An In atom (bonded to 6 O; 3.59 Å from the defect) at interstitial H (charge -1; as H on metal; nearest metals Ga at 1.7 Å, In at 2.0 Å, Ga at 2.6 Å, In at 3.6 Å and Ga at 3.7 Å) in amorphous In-Ga mixed oxide with a molar In-to-Ga ratio of 3:1 was studied in LAK on r2SCAN geometries (remark: such values missed their lab check, which had only other elements; a learned potential made the glass; usually not the lowest form at this charge), where its C_Q (e²qQ/h) of ¹¹⁵In equals -206 MHz.